Task: estimate the HISS result for PbSnFe (Ima2, #46) (↑↓↑↓ spin stacking of (110) planes) (remark: doubtful: this method may have relaxed the cell to another structure than the given one).
Answer: density of states within about 0.4 eV of the Fermi level 0.414 states/eV per atom, largest spin moment on one atom 3.004 μB and energy relative to the ferromagnetic start 149.6 meV per Fe atom

Q: What does HSEsol give for Zn<sub>3</sub>STe<sub>2</sub> (P3m1, #156) (uniaxial strain ∥ [1-100]: +0.5%)?
A: The calculated band gap is 1.08 eV.